Computed values

| Formula | Symmetry | Case | Theory | Remark | Result |
|---|---|---|---|---|---|
| isolated neutral Sb–Tl atom pair | - | lowest electronic state found, head-on collision, by centre-of-mass energy | scalar-relativistic ωB97M-V | not checked against measurements | classical turning point at 300 eV 1.039 Å; classical turning point at 1000 eV 0.777 Å; classical turning point at 3000 eV 0.571 Å |
| hydroxylated (0001) face of hexagonal-phase La2O3 in a rearranged configuration with OH, after adsorbing 3.3 molecules of HF per square nanometer | - | removal of one surface atom as H2O(g), 1.20 nm² cell | r2SCAN+rVV10 | not checked against measurements; a rebuilt layer, which a real surface needn't reach; an upper bound | ΔE_rem (minimum over sites found, any ligands supplied by the surface) 1.32 eV |
| the reaction AlHI2* → AlHI* + I* on Al/Ni-terminated NiAl(110) | - | - | r2SCAN+rVV10//rev-vdW-DF2 | the same calculation in rev-vdW-DF2 missed its lab check | activation energy from the adsorbed reactant 0.05 eV; transition-state energy referenced to the vapor-phase reactant -2.45 eV |
| BaAg5 | P6/mmm | r2SCAN structure | LAK + Boltzmann transport with a constant mean free path | the same calculation in r2SCAN missed its lab check; a component's sign depends on the scattering that is assumed; so anisotropic that a polycrystal's value can lie far from the mean | 295 K ordinary Hall coeff. (low field, B along a, − for electrons, + for holes) -1.24 ×10⁻¹⁰ m³/C; low-field ordinary Hall coefficient RH at 295 K for B ∥ c -7.40 ×10⁻¹⁰ m³/C; ordinary ⟨RH⟩ (295 K, B → 0, orientation average) -3.29 ×10⁻¹⁰ m³/C |
| cleavage of chlorine from surface-bound Ti(CH3)Cl3, with Ti(CH3)Cl2 and Cl both staying adsorbed, on C54-TiSi2(111) terminated by silicon | - | - | RPBE//rev-vdW-DF2 | - | activation energy from the adsorbed reactant 0.89 eV; transition-state energy referenced to the vapor-phase reactant 0.98 eV |
| m-HfO2 | - | Nb at the Hf position, charge +1, atom: O with 1 Nb at 1.93 Å and 2 Hf at 2.13 to 2.21 Å, 1.9 Å from the defect | r2SCAN ΔSCF | such values missed their lab check | O 1s core-level shift relative to the same site in the perfect crystal 0.66 eV; ΔEB(O 1s) relative to the perfect-crystal O site average 0.42 eV; initial-state O 1s binding-energy shift with respect to the corresponding site in the pristine crystal 0.94 eV; core-hole screening component of the oxygen 1s XPS chemical shift vs. the same crystallographic site in the defect-free crystal -0.28 eV |
| a-InGaZnO4 at a low density of 5.53 g/cm³ | - | metal with a share of the trapped electrons at interstitial H (charge -1; with two electrons trapped on metals) | HSE06 on r2SCAN geometries | such values missed their lab check, which had only other elements; a learned potential made the glass; some sites may ionize in a larger cell; some sites aren't minima in HSE06; most sites include a lasting rearrangement of the glass; most sites are probably less stable than at charge +1 | mean absolute nuclear quadrupole coupling constant C_Q of indium-115 across 38 sites where that atom is indium 284 MHz; lower end of the range of ¹¹⁵In C_Q magnitudes at 38 indium sites 117 MHz; max. absolute ¹¹⁵In QCC (C_Q, 38 In sites) 598 MHz; 1σ spread in the magnitude of C_Q(¹¹⁵In) across 38 In sites 103 MHz; mean magnitude of the ¹¹⁵In quadrupolar coupling constant C_Q over the 10 sites coordinated by 3 O 326 MHz; mean magnitude of the ¹¹⁵In quadrupolar coupling constant C_Q over the 22 sites coordinated by 4 O 266 MHz |
| the reaction CH3C(CH3)CH3* → CH3C(CH2)CH3* + H* on Ru(10-15) | - | - | rev-vdW-DF2 | not checked against measurements | energy change of the surface reaction, each species adsorbed on its own -0.69 eV |
| gaseous InMe(O2CH) | - | name: (formato)(methyl)indium | ωB97M-V//ωB97X-D3(BJ) | not checked against measurements | ionisation energy (vertical) 7.82 eV; first adiabatic ionization energy 6.73 eV; E(neutral) − E(anion) with both at the neutral equilibrium geometry 1.40 eV; adiabatic electron affinity Eea 1.90 eV; anion vertical electron detachment energy (VEDE) 2.35 eV |
| oxygen interstitial in the subsurface region of θ-CuAl2(001) (Al-terminated) | - | the most weakly bound atom of an adsorbed layer of 9.6 O atoms/nm² (7 per cell), with the others left on the surface, most stable site up to 2.15 Å deep | rev-vdW-DF2 | the layer reconstructs the surface, and other reconstructions may be lower; a host atom moved far off its site | magnitude of the largest host-atom displacement from all O in the simulation cell 1.70 Å; total host strain energy E_strain from all O atoms in the cell 3.43 eV |
| rutile TiO2 with 2 Ti replaced by Y and 1 oxygen vacancy in a supercell of 8 formula units | - | lowest arrangement found, (101) film clamped to the lattice of RuO2, space group P1, the ideal rutile cell's axes | PBEsol on r2SCAN+rVV10 geometries | this method missed its lab check; the rutile cell is partly reconstructed | high-frequency dielectric constant along a 5.72; clamped-ion permittivity along the b axis 5.65; optical-frequency dielectric constant for E ∥ c 6.06 |
| α-phase Al2O3(0001) surface after hydroxylation, with an areal density of bridging OH of 15.3 nm⁻² | - | reaction O-H* + SiH2(NEt2)2 → O-SiH2(NEt2)* + HNEt2 (first ligand exchange), 1.37 nm² cell | RPBE//r2SCAN+rVV10 | r2SCAN+rVV10 missed its lab check on barriers | transition-state energy relative to the adsorbed state 1.30 eV; ETS relative to separated reactants 1.69 eV; ΔE‡_rev (adsorbed products) 1.32 eV; overall activation energy, largest rise from any state to a later one, with desorption included 1.69 eV |
| 2H-WS2 | P63/mmc | interstitial H next to interstitial H, 2H polytype, at the measured lattice, charge 0, C2h symmetry, local vibrational mode: the 2nd highest of 5, mainly a rattling of the whole H2 molecule | RPBE | - | harm. freq. 718 cm-1 |
| initially bare Pd(110), after adsorbing 14.0 Cl per nm² | - | reaction 1/2 Cl2(g) → Cl(surface), 0.86 nm² cell | r2SCAN+rVV10 | this method missed its lab check; a rebuilt layer, which a real surface needn't reach; its electronic state is in doubt; r2SCAN+rVV10's magnetism here may be an artefact | ΔEr averaged over coverage from 0 to this value -1.48 eV; mean differential reaction energy over the coverage step from 9.3 per nm² to this coverage -0.96 eV |
| gas-phase reaction Sr(Me-amd)2 + H2O → Sr(OH)(Me-amd) + HMe-amd | - | Me-amd: N,N'-dimethylacetamidinato | PBE0-D3(BJ) | not checked against measurements; the saddle lies below the separated products; the reactants first form a complex; the barrier from the reactants' complex may be much higher | ΔH^‡ at 298 K for one step, referenced to isolated reactants -74.8 kJ mol⁻¹; entropic term ΔS‡ of the one-step barrier at 298 K and 1 bar, measured from separated reactants -146 J/(mol K) |
| bulk crystalline ZrF4 | C2/c | etch reaction ZrF4(s) + 3 C2H6(g) → ZrF(C2H5)3(g) + 3 HF(g) | RPBE//r2SCAN+rVV10 | only r2SCAN+rVV10 has a lab check's verdict | net reaction energy per atom removed 8.05 eV |
| MnP-type IrSi | Pnma | - | TASK | not checked against measurements; the lattice has imaginary phonons at 295 K in one or more functionals | ballistic conductance per unit area across the (111) plane 0.582 ×10¹⁵ S/m²; average Sharvin conductance per unit area over all plane orientations 0.445 ×10¹⁵ S/m² |
| the reaction PH* → H* + P* on Ir(111) | - | - | rev-vdW-DF2 | this method missed its lab check; the saddle is mainly another motion than the bond's breaking | activation energy from the adsorbed reactant 0.40 eV |
| V_O near the a-HfO2/a-SiO2 interface | - | 5.4 Å into the amorphous SiO2 from interface 1, total charge 0, reaction: Si-Si + H2 → Si-H + H-Si | HISS | one path at one site in one model; the products have a lower arrangement; not checked against measurements | activation energy of the reverse reaction 1.91 eV; total-energy change from initial to final state 1.60 eV |
| non-crystalline In–Ga–Zn oxide with [In]:[Ga]:[Zn] = 2:1:1 | - | O atom (bonded to 3 Ga; 2.00 Å from the defect) at interstitial H (charge +1; as a hydroxyl; nearest metals In at 2.6 Å, Ga at 2.6 Å, In at 2.7 Å, Ga at 2.8 Å and In at 2.8 Å) | r2SCAN meta-GGA | not checked against measurements; a learned potential made the glass; without the cell's charged background, about 0.2 eV higher per unit of positive charge; with the core hole its sign may differ | initial-state O 1s core-level binding energy shift relative to the O average in the defect-free film 0.35 eV; initial-state chemical shift of the O 1s XPS binding energy from the same atom's defect-free value 0.23 eV |
| bare Ag(111) surface | - | ordered monolayer of the thiol C18H38S (R-SH → RS* + ½ H2, R = octadecyl), 5.56 molecules per nm², 2 per cell | rev-vdW-DF2 | not checked against measurements; without the metal adatoms that real thiolates bind | monolayer formation energy per molecule from the uncoated substrate and the vapor (negative values favorable) -2.16 eV; reaction energy per unit area relative to the uncoated surface and gas-phase molecules (negative = favorable) -12.0 eV/nm² |
| dissociative attachment process e + PO2Br → O⁻ + POBr in the gas phase | - | - | CCSD(T)//ωB97X-D3(BJ) | not checked against measurements | thermochemical onset at 0 K 3.48 eV |
| amorphous Ga-Zn oxide (Ga:Zn = 2:1) | - | Ga atom (bonded to 4 O at 1.83 to 1.90 Å) (the 2nd highest in coupling of 3 such), defect-free, quenched sample 1 | HSE06 on r2SCAN geometries | such values missed their lab check; a learned potential made the glass; the sign means little, as η is near 1 | quadrupole interaction constant C_Q of the ⁷¹Ga nucleus -11.3 MHz |
| Ba-substituted polar orthorhombic HfO2 with Ba on 3.12% of cation sites and 1.56% of the O sites vacant to compensate it | - | clamped to the polar phase's (001) plane at -1% biaxial strain, in its own lowest orientation, one quasi-random Hf31BaO63 cell | r2SCAN+rVV10 | - | volume per cation 32.97 Å3; mean biaxial stress (tension positive) -4.7 GPa |